Simulation summary

r2SCAN run on titanium vanadium carbide (Ti5VC3) (space group C2/m), (0 0 1)-oriented surface, C-terminated, with Ti, Ti2C and V beneath finished: workfunction = 4.27 eV
r2SCAN run on FeSi (space group Pm-3m), (111) surface, ending in half a plane of Fe over Si finished: tensile surface stress τ averaged over in-plane directions = 3.0 N/m